Crystal & Space group & Method & Mean net atomic charge of Rb from Bader analysis [e] & Mean net atomic charge of Fe from Bader analysis [e] & Mean net atomic charge of F from Bader analysis [e] \\
\hline
RbFeF4 & P4/mbm & r2SCAN+U & 0.92 & 2.15 & -0.77 \\